MACE-MPA-0 (machine-learned potential) run on CaCoFeGeSi (P4mm) finished: frequency of the lowest Γ-point optical mode (negative values denote imaginary frequencies) = 51.48 cm-1
r2SCAN meta-GGA run on Cd4S2SeTe (P3m1), -2% uniaxial strain along [0001] finished: frequency of the lowest Γ-point optical mode (negative values denote imaginary frequencies) = 23.92 cm-1